Computed values

LDA (VWN) run on 2H-WS2, biaxially strained by +3% in the (0001) plane, cell otherwise fixed finished: calculated energy band gap = 0.6 eV; vs experiment: unstrained WS2 (2H, P63/mmc): band gap 1.4 eV (bulk, indirect)
DFT-PBEsol run on Sn3GeSi2N8 (space group Imm2), +2.25% shear deformation between [001] and [010] finished: directionally averaged hole effective mass (harmonic mean) = 0.828 m0, strain energy per atom = 3.034 meV/atom, shear component of the stress tensor = 3.928 GPa
DFT-PBE run on Sn4PbGeSe6 (space group C2/m) (remark: doubtful: it includes the strain energy of another functional's geometry) finished: formation energy from the elements = -0.4 eV per atom
DFT-r2SCAN run on tetragonal BaO2 (space group I4/mmm), -1.5% uniaxial strain along [110] finished: average electron effective mass = 0.57 m0
PET-MAD-S 1.6 (machine-learned potential) run on NbSTe (space group P-6m2), P-6m2 order with 5% unlike pairs (remark: doubtful: it includes the strain energy of another functional's geometry) finished: energy measured from that of the P-6m2 ordering with an unlike-pair fraction of 30% = 1.068 meV/atom
MACE-MPA-0 (machine-learned potential) run on Pb3Si (space group R3m) finished: Voigt–Reuss–Hill shear modulus = 5.83 GPa, Hill-averaged Young's modulus = 16.57 GPa, stiffness matrix element C11 = 43.62 GPa, stiffness matrix element C12 = 28.82 GPa, stiffness matrix element C13 = 30.38 GPa, stiffness matrix element C33 = 45.28 GPa
PET-OMat-S (machine-learned potential) run on Hf2Zr2C3N (space group R-3m), (0001) biaxial strain, ε = +2.4% finished: strain energy per atom = 21.07 meV/atom, average of the two in-plane principal stresses (tension taken as positive) = 10.92 GPa
DFT-PBEsol run on FeMnNi2 (space group F-43m) (remark: not the ground state) finished: density = 8.526 g/cc, mean nearest-neighbour (NN) spacing = 2.435 Å, lattice parameter along the a axis = 5.623 Å, ⟨d⟩ from the Mn site to its 8 NNs = 2.435 Å
PET-MAD-S 1.6 (machine-learned potential) run on Sn4SSe2Te (space group Pmm2), -1% biaxial strain in the (001) plane finished: strain energy per atom = 2.618 meV/atom, average of the two in-plane principal stresses (tension taken as positive) = -0.694 GPa
GFN1-xTB (tight binding) run on Ga3AlO6 (space group R3), (0001) biaxial strain, ε = +4.5% finished: strain energy per atom = 35.95 meV/atom, average of the two in-plane principal stresses (tension taken as positive) = 11.64 GPa
DFT-PBE run on Sn2ZrS6, 2D form, fixed Sn2GeS6 cell finished: electron affinity (EA) = 5.8 eV
DFT (LDA) run on FePtNi6 (space group Fm-3m), [111] axis strained uniaxially by -4.5% finished: calculated energy band gap = 0.0 eV
SCAN run on Na3Au2 (space group P4/mmm), at 2 GPa finished: N(E) within ~0.2 eV of EF = 0.202 states/eV per atom
PBE+D3 run on SbAlP2 (space group R3m) finished: formation energy from the elements = -0.1 eV per atom
LAK run on ZrTaPtZn (space group P4mm) finished: N(E) within ~0.2 eV of EF = 0.804 states/eV per atom, mean magnitude of the group velocity on the Fermi surface = 4.327 10⁵ m/s
DFT-PBEsol run on Cs4MnAs2Cl12 (space group R-3m), -1.5% uniaxial strain along [1-100] finished: max. atomic spin moment ms = 4.189 μB, strain energy per atom = 0.535 meV/atom, tension-positive uniaxial stress = -0.411 GPa